Simulation summary

We ran r²SCAN on ordered Mg0.8Zn0.2Se(11-20) in R3m, No. 160 and found that its surface energy per unit area is 0.51 J m⁻². When an interstitial H atom in SrMg2Bi2 in P-3m1, No. 164 is calculated with the study of a defect in HSE06 (with r2SCAN's lattice and size correction), the EC − ED (HSE06) is 0.81 eV, the defect acceptor ionization energy EA − EV calculated with HSE06 is 0.26 eV, the distance of the deepest charge transition level from the closer band edge, calculated with HSE06 is 0.26 eV and the H⁺ interstitial formation energy at the valence band edge with respect to gas-phase H2 (HSE06 hybrid functional) is 1.49 eV. When PbPt2O4(1-10) in P-1, No. 2 is calculated with r²SCAN, the surface energy per unit area is 1.20 J m⁻². When Li2Cu3Ga in R-3m is calculated with r²SCAN, the shear modulus G is 41 GPa and the Young's modulus E is 105 GPa. We ran r²SCAN on MoIr3 in P63/mmc and found that its spin polarization of the current (negative for minority spin) is 0.00 %, its lowest intraband plasma frequency over all polarization directions is 5.50 eV, its largest principal plasma frequency is 5.80 eV, its electron mean free path–resistivity product λρ_0 is 9.1 10⁻¹⁶ Ω m², its best-axis ρλ product is 8.4 10⁻¹⁶ Ω m² and its ρλ along the worst axis is 9.6 10⁻¹⁶ Ω m². We ran HSE on La17Sc6SbO36 in P1, No. 1 and found that its formation energy from the elements is -3.47 eV/atom. We ran r2SCAN+rVV10 on Sc4GaS3 in I4/mmm, No. 139 and found that its bulk modulus B is 97 GPa. When GdBN2 in R-3c is calculated with HSE, the calculated band-gap energy is 3.41 eV. We ran r²SCAN on MnFe7 in I4/mmm, No. 139 and found that its energy cost of the most favourable interchange of two atoms of different species is -0.28 eV. We ran r²SCAN on Sc2Zr3Ge4(210) in P41212, No. 92 and found that its workfunction is 3.74 eV. We ran r2SCAN+rVV10 on Sc5O6 in C2/m, No. 12 and found that its formation energy from the elements is -3.49 eV/atom. We ran r²SCAN on Ga2TeSe2 in I41md, No. 109 and found that its magnetic moment per atom is 0.00 μB per atom.